When hexagonal Na3Bi (space group P6_3/mmc) is calculated with PET-OMAD-S (machine-learned potential), the ΔEf is -0.39 eV per atom. Experiment gives it a formation enthalpy of -45.5 kcal/mol, or -0.493 eV/atom (hexagonal, 298 K).

We ran DFT-PBE on ordered Cd0.5Zn0.5Te (space group P3m1) and found that its ΔEf is -0.44 eV per atom.

When Cs2Y2Hg2Se5S (space group Amm2) is calculated with MS2 (remark: doubtful: it includes the strain energy of another functional's geometry), the ΔEf is -1.38 eV per atom.

When CdFeO2 (space group I4122) is calculated with DFT (LDA) (remark: doubtful: it includes the strain energy of another functional's geometry), the ΔEf is -1.05 eV per atom.

We ran PET-OMat-S+D3(BJ) (machine-learned potential) on a sheet of BiIn2SbTe6 (space group Cm) (1 layer) and found that its ΔEf is -0.13 eV per atom.

When Nb6CN2 (space group P-31m) is calculated with WC (remark: doubtful: it includes the strain energy of another functional's geometry), the ΔEf is -0.91 eV per atom.

We ran r2SCAN+rVV10 on NbMoSe4 (space group Cm) (remark: doubtful: it includes the strain energy of another functional's geometry) and found that its ΔEf is -0.85 eV per atom.

We ran DFT-PBEsol on Sc3In5BAl3N12 (space group P31m) and found that its ΔEf is -0.75 eV per atom.

When Co3Al2Fe (space group P-3m1) is calculated with PET-OMat-S (machine-learned potential), the ΔEf is -0.43 eV per atom.

We ran SevenNet-l3i5+D3(BJ) (machine-learned potential) on Al2NP (space group R3m) and found that its ΔEf is -0.76 eV per atom.

We ran r2SCAN+D3(BJ) on K2AgInCl6 (space group Fm-3m) (remark: doubtful: it includes the strain energy of another functional's geometry) and found that its ΔEf is -1.64 eV per atom.

We ran PBE+D3(BJ) on a sheet of Ta2Mo2O11 (space group R-3m) (1 layer) and found that its ΔEf is -2.35 eV per atom.

We ran PET-OMat-S (machine-learned potential) on K6MnCl8 (space group Fm-3m) and found that its ΔEf is -1.95 eV per atom.

When ScNi6C2TeS (space group Pm) is calculated with DFT-r2SCAN (remark: doubtful: it includes the strain energy of another functional's geometry), the ΔEf is -0.15 eV per atom.

When Ga4Al2N4SbP (space group Cm) is calculated with DFT-PBE, the ΔEf is -0.32 eV per atom.

When Sn2PtSSe5 (space group Cm) is calculated with PBE+D3(BJ), the ΔEf is -0.41 eV per atom.

When Re2B (space group I4/mcm) is calculated with DFT (LDA), the ΔEf is -0.19 eV per atom.

We ran PET-OMAD-S (machine-learned potential) on a 2D form of orthorhombic SnSe (space group Pnma) (1 layer) (remark: doubtful: it includes the strain energy of another functional's geometry) and found that its ΔEf is -0.34 eV per atom.

We ran PBE+D3(BJ) on a sheet of ZrTi2SnS8 (space group Pm) (1 layer) and found that its ΔEf is -1.14 eV per atom.

We ran PET-OMat-S (machine-learned potential) on ordered MoS0.75Te1.25 (space group Pm) (remark: doubtful: it includes the strain energy of another functional's geometry) and found that its ΔEf is -0.48 eV per atom.

We ran DFT-PBE on Al5NbC6 (space group C2/m) and found that its ΔEf is 0.28 eV per atom.

When TiPd2Zn (space group P4/mmm) is calculated with AM05 (remark: doubtful: it includes the strain energy of another functional's geometry), the ΔEf is -0.55 eV per atom.

We ran DFT-PBEsol on ordered Sn0.75Ge0.25Te (space group Pm-3m) and found that its ΔEf is -0.22 eV per atom.

We ran DFT-PBE on K2Al2ZrO6 (space group R-3m) and found that its ΔEf is -2.58 eV per atom.